Calculated properties

hexagonal mercuric sulfide (space group No. 186), biaxial ε∥ = -1%, (10-10) plane by SevenNet-l3i5+D3(BJ) (machine-learned potential) -> total energy per atom referenced to zero strain 0.923 meV per atom, ⟨σ∥⟩ (tension positive) -0.566 GPa
tetragonal lutetium orthoniobate (space group No. 115) by GGA-PBE -> formation enthalpy -3.03 eV per atom